RPBE//r²SCAN+rVV10 predicts that the reaction SiH3* → SiH* + H2(g) (elimination from an adsorbed fragment; the group's H leaves with one of its own H atoms) at the two atoms of one dimer (Ge-SiH3 and Ge-H) on otherwise H-covered Si(001)-2×1 (2.36 nm² cell) (remark: not checked against measurements) has an activation barrier of 2.12 eV.
rev-vdW-DF2 on r²SCAN+rVV10 geometries predicts that the reaction Si-N + CH3OH → Si-OCH3 + H-N of one molecule with one Si-N bond in hydrogenated amorphous silicon carbonitride (SiCN:H) with 39% H (modelled as Si36N22C28H54) (at the bond with the lowest transition state found) (remark: barely checked against measurements; the glass is a bond-switching model; probably about 0.2 eV too low, to judge by coupled cluster on molecules; the attacked bond doesn't fully break) has an activation barrier (from the molecule's lowest state beside the bond) of 0.94 eV.
r²SCAN+rVV10 predicts that the reaction N-H* + N-Hf(NH2)3* → (N)2Hf(NH2)2* + NH3 (condensation; following N-H* + HfCl4 → N-HfCl3* + HCl and then N-HfCl3* + NH3 → N-HfCl2(NH2)* + HCl and then N-HfCl2(NH2)* + NH3 → N-HfCl(NH2)2* + HCl and then N-HfCl(NH2)2* + NH3 → N-Hf(NH2)3* + HCl; the grafted Hf is bonded to one N and two NH2 of the surface) on β-Si₃N₄ (0001) surface with NH₂ and NH densities of 6.0 and 6.0 nm⁻², respectively (1.50 nm² surface cell) (remark: not checked against measurements) has an activation barrier of 0.29 eV, a reverse barrier (from the adsorbed products) of 0.67 eV and an overall barrier (largest rise from any state to a later one, desorption included) of 0.39 eV.
rev-vdW-DF2//r²SCAN+rVV10 gives the reaction O-MoCl4* + Si2H6 → O-MoHCl3* + SiH2(SiH3)Cl (ligand swap with a co-reactant; following O-H* + MoCl5 → O-MoCl4* + HCl; the grafted Mo is bonded to one O of the surface) on hydroxylated (101) surface of α-cristobalite SiO₂, 4.9 OH nm⁻², all single silanols (1.63 nm² surface cell) (remark: not checked against measurements) an activation barrier (from the adsorbed state) of 0.68 eV, a transition-state energy (relative to the separated reactants) of 0.38 eV, a reverse barrier (from the adsorbed products) of 0.75 eV and an overall barrier (largest rise from any state to a later one, desorption included) of 0.68 eV.
HSE06-D3(BJ)//r²SCAN+rVV10 with a CCSD(T) cluster correction gives the etch step H2O2(g) → H2O (near the surface, with no covalent bond to it) + O (on the site's own Si and its neighbour Si), with the surface's Si-Si parted (the first reaction of H2O2 near the Si-Si back bond of (*Si)(*SiH)2Si(OH)) on Si(110) with a single hydrogen atom chemisorbed on each first-layer silicon atom (1.25 nm² surface cell) (remark: r2SCAN+rVV10 missed its lab check on barriers; another bond may react more easily) an activation barrier (from the adsorbed state) of 1.11 eV, a transition-state energy (relative to the separated reactants) of 0.77 eV and a reverse barrier of 6.19 eV.
PBE0-D3(BJ) on r²SCAN+rVV10 geometries gives the reaction Si-O + H2O → Si-OH + H-O of one molecule with one Si-O bond in amorphous phase of Zn₂SiO₄ (reaction at Si in 4-fold O coordination, cleaving a representative 1.62 Å bond to O that is linked to 1 Si and 2 Zn at 120° and 141° to the cleaved bond) (remark: barely checked against measurements; a learned potential made the glass; other bonds change too; probably about 0.2 eV too low, to judge by coupled cluster on molecules; the search is unsure in glasses with a metal; the highest of 2 saddles; includes the molecule's move from another atom, where it may react more easily; the attacked bond doesn't fully break) an activation barrier (from the molecule's lowest state beside the bond) of 0.53 eV.
RPBE//r²SCAN+rVV10 predicts that the reaction O-H* + ZnMe2 → O-ZnMe* + CH4 (first ligand exchange) on (010)-oriented β-Ga₂O₃ with a hydroxylated surface, 5.8 terminal and 5.8 bridge-bonded OH per nm² (1.37 nm² surface cell) (remark: r2SCAN+rVV10 missed its lab check on barriers) has an activation barrier (from the adsorbed state) of 0.38 eV, a transition-state energy (relative to the separated reactants) of 0.64 eV, a reverse barrier (from the adsorbed products) of 1.81 eV and an overall barrier (largest rise from any state to a later one, desorption included) of 0.64 eV.
r²SCAN+rVV10 predicts that the reaction Mo(NMe2)4 → C8H23MoN4* + H* (by C-H scission; Mo(NMe2)4 = tetrakis(dimethylamido)molybdenum) at a full inhibitor layer of acetic acid (bound by AcOH → C2H3O* + O* + ½ H2; 3.9 per nm²) on bare molybdenum(110) (1.54 nm² supercell) (remark: not checked against measurements; an unconfirmed saddle; the adsorbed precursor is ionized, so this holds only at about one per cell) has an activation barrier (from the adsorbed state) of 1.27 eV.
optB88-vdW//r²SCAN+rVV10 gives the reaction Ru(dmbd)(CO)3 → Ru(CO)3* + dmbd* (Ru(dmbd)(CO)3 = tricarbonyl(2,3-dimethylbutadiene)ruthenium) at a full inhibitor layer of butanethiol (bound by BuSH → C4H9S* + ½ H2; 5.6 per nm²) on TiN(100) (clean surface) (1.78 nm² supercell) (remark: not checked against measurements; from a constrained structure, not a true saddle; its electronic state is in doubt; the inhibitors move aside, over an unknown barrier; the reference layer relaxed to a lower form) an activation barrier (from the adsorbed state) of 6.51 eV.
r²SCAN+rVV10 gives the reaction O-Hf(NEtMe)3* → O-HfH(NEtMe)2* + MeN=CHMe (β-hydride elimination; following O-H* + Hf(NEtMe)4 → O-Hf(NEtMe)3* + HNEtMe; the grafted Hf is bonded to two O of the surface) on hydroxylated monoclinic HfO2(-111), with 2.3 terminal OH and 2.3 bridging OH per nm² (1.31 nm² cell) (remark: not checked against measurements) an activation barrier of 2.04 eV, a reverse barrier (from the adsorbed products) of 0.33 eV and an overall barrier (largest rise from any state to a later one, desorption included) of 2.24 eV.
RPBE//r²SCAN+rVV10 predicts that the reaction H* + H* → H2(g) (recombinative desorption) with one atom from each of two neighbouring top atoms that aren't dimerised (GeH-H and GeH-H) on Ge(001)-(2×1)-H surface with the in-plane lattice strained +1.5% from its unstrained value (2.64 nm² surface cell) (remark: r2SCAN+rVV10 missed its lab check on barriers; a lower path may exist) has an activation barrier of 1.82 eV and a reverse barrier (from the adsorbed products) of 2.10 eV.
r²SCAN+rVV10 gives the etch step CCl4(g) → CCl3 (on 2 Co) + Cl (on 3 Co), where the CCl3 is held only through its Cl, with no bond from its C to the surface (CCl4 breaking its C-Cl bond) on adsorbate-free Co(0001) (0.84 nm² surface cell) (remark: not checked against measurements; no saddle was found; the barrier from the intact adsorbed state is unknown) an activation barrier (from the start of the path) of 0.00 eV.
r²SCAN+rVV10 predicts that the reaction Hf(NMe2)4 → Hf(NMe2)3* + NMe2* (Hf(NMe2)4 = tetrakis(dimethylamido)hafnium) at a full inhibitor layer of CF3COOH (bound by CF3COOH → C2O2F3* + ½ H2; 6.3 per nm²) on bare ruthenium(0001) (1.57 nm² supercell) (remark: not checked against measurements; from a constrained structure, not a true saddle; the adsorbed precursor is ionized, so this holds only at about one per cell; the inhibitors move aside, over an unknown barrier) has an activation barrier (from the adsorbed state) of 5.89 eV.
HSE06-D3(BJ)//r²SCAN+rVV10 predicts that the reaction O-H* + Mo(cht)(CO)3 → O-Mo(CO)3(cht·H)* (Mo(cht)(CO)3 = tricarbonyl(cycloheptatriene)molybdenum) on amorphous Al₂O₃ with 7.2 OH/nm² (1.11 nm² supercell) (remark: r2SCAN+rVV10 missed its lab check on barriers; a lower path may exist; one patch of a glass that a learned potential made; the slab has a lower form) has an activation barrier (from the adsorbed state) of 1.47 eV and a transition-state energy (relative to the separated reactants) of 0.27 eV.